{"formula": "SrCu2F6", "sg": "C2/m", "xc": "r2SCAN", "formation energy from the elements [eV per atom]": -2.52}
{"formula": "InSeF", "sg": "C2/m, #12", "xc": "RPA@r2SCAN", "formation energy from the elements [eV per atom]": -1.50}
{"formula": "SrLi2Pd", "sg": "Cmcm", "xc": "HSE06", "formation energy from the elements [eV per atom]": -0.38}
{"formula": "AgBaF₆", "sg": "R3̄m, #166", "xc": "r2SCAN-L", "remark": "doubtful: it includes the strain energy of another functional's geometry", "formation energy from the elements [eV per atom]": -2.16}
{"formula": "YGe₂", "sg": "I4/mmm, #139", "xc": "r2SCAN", "formation energy from the elements [eV per atom]": -0.38}
{"formula": "TaSeS", "sg": "R3m, #160", "case": "R3m site ordering, fraction of unlike pairs = 25%", "xc": "mBEEF", "remark": "doubtful: it includes the strain energy of another functional's geometry", "formation energy from the elements [eV per atom]": -0.88}
{"formula": "AuScCaSe₃", "sg": "P2₁/m, #11", "xc": "r2SCAN", "formation energy from the elements [eV per atom]": -1.54}
{"formula": "Mg2Ta3O8", "sg": "C2/m", "xc": "r2SCAN", "remark": "doubtful: a missing or small moment may come from starting with too little spin, or none", "formation energy from the elements [eV per atom]": -2.81}
{"formula": "Al₂NiCo", "sg": "P4/mmm, #123", "xc": "PBEsol", "formation energy from the elements [eV per atom]": -0.63}
{"formula": "MoTiNbTe₆", "sg": "P3m1, #156", "xc": "r2SCAN+rVV10", "remark": "doubtful: it includes the strain energy of another functional's geometry", "formation energy from the elements [eV per atom]": -0.50}
{"formula": "NbCsS₂", "sg": "P6̄m2, #187", "xc": "PBEsol", "formation energy from the elements [eV per atom]": -1.21}
{"formula": "MgIr2O6", "sg": "P42/mnm", "xc": "LDA", "remark": "doubtful: it includes the strain energy of another functional's geometry", "formation energy from the elements [eV per atom]": -1.70}
{"formula": "Mn₃MgSeSTe₂", "sg": "Cm, #8", "xc": "PBEsol", "formation energy from the elements [eV per atom]": -0.32}
{"formula": "ordered Ba₀.₅Ca₀.₅CdBi₂", "sg": "Imma, #74", "xc": "PBEsol", "formation energy from the elements [eV per atom]": -0.49}
{"formula": "Fe₂MoMnAs₄", "sg": "Pm, #6", "xc": "HSE06", "formation energy from the elements [eV per atom]": -0.20}
{"formula": "Ni₃Mn₂", "sg": "R3̄m, #166", "xc": "MS-PBEl", "remark": "doubtful: it includes the strain energy of another functional's geometry", "formation energy from the elements [eV per atom]": 0.14}
{"formula": "SnIrBaO₆", "sg": "P312, #149", "xc": "PBEsol", "formation energy from the elements [eV per atom]": -1.59}
{"formula": "Zr2TiS3Se3", "sg": "R3", "xc": "LDA", "remark": "doubtful: it includes the strain energy of another functional's geometry", "formation energy from the elements [eV per atom]": -1.41}
{"formula": "C₁₂H₁₀Cl₂HgN₂O₄", "sg": "P1̄, #2", "xc": "rVV10", "formation energy from the elements [eV per atom]": -0.42}
{"formula": "C₁₇H₁₀N₅O₈Te₄", "sg": "P1̄, #2", "xc": "HSE06+D3(BJ)", "remark": "doubtful: the cell isn't fully relaxed", "formation energy from the elements [eV per atom]": 0.00}
{"formula": "RhNiMnTa", "sg": "I4̄m2, #119", "xc": "TM", "remark": "doubtful: it includes the strain energy of another functional's geometry", "formation energy from the elements [eV per atom]": -0.28}
{"formula": "Zr8In4Zn3Ga", "sg": "I4/mmm", "xc": "PBEsol", "formation energy from the elements [eV per atom]": -0.38}
{"formula": "Pb₃SnSe₂Te₂", "sg": "Cmmm, #65", "xc": "r2SCAN", "formation energy from the elements [eV per atom]": -0.50}
{"formula": "AlNi", "sg": "P2₁3, #198", "xc": "r2SCAN", "formation energy from the elements [eV per atom]": -0.66, "measured": "AlNi (CsCl type, Pm-3m): formation enthalpy = -0.614 eV/atom (298 K)"}
{"formula": "In₂Ge₃S₃Te₃", "sg": "R3m, #160", "xc": "MS1", "remark": "doubtful: it includes the strain energy of another functional's geometry", "formation energy from the elements [eV per atom]": -0.15}
{"formula": "Nb5C4N", "sg": "R-3m", "xc": "r2SCAN+SOC", "formation energy from the elements [eV per atom]": -0.79}
{"formula": "InCu₆Pt", "sg": "P6̄m2, #187", "xc": "optB88-vdW", "remark": "doubtful: it includes the strain energy of another functional's geometry", "formation energy from the elements [eV per atom]": -0.03}
{"formula": "FePd2PtNi4", "sg": "Pm", "xc": "PBEsol", "remark": "doubtful: it relaxed to a cell whose proportions differ from the given one's by over 8%", "formation energy from the elements [eV per atom]": -0.03}
{"formula": "C₉H₁₁NS₃", "sg": "P1, #1", "xc": "rVV10", "formation energy from the elements [eV per atom]": -0.10}
{"formula": "TaPdF₆", "sg": "Fm3̄m, #225", "xc": "SCAN", "remark": "doubtful: it includes the strain energy of another functional's geometry", "formation energy from the elements [eV per atom]": -2.63}
{"formula": "Co3Cu5", "sg": "P4mm", "xc": "PBEsol", "formation energy from the elements [eV per atom]": 0.11}
{"formula": "MnZr₃Sc₃Sb₂", "sg": "P6̄2m, #189", "xc": "PET-OMat-S (machine-learned potential)", "formation energy from the elements [eV per atom]": -0.54}